Calculations on thermal ALD of RuAl on Al-terminated RuAl(100) from RuCp2, then AlH(CH3)2 (doses: 10 Pa for 2 s then 100 Pa for 10 s, with 5 s purges) with a mean-field microkinetic model on rev-vdW-DF2 (worse than guessing on published processes) (remark: this model missed its lab check; the model has no sink for the precursor's carbon, so any that stays limits growth; no growth of RuAl, with solid C favoured; that may be false, as this functional puts deposition too far uphill) yield a net GPC (Al, 100 °C) of 0.00 atoms/nm² and a net GPC (Ru, 100 °C) of 0.00 atoms/nm².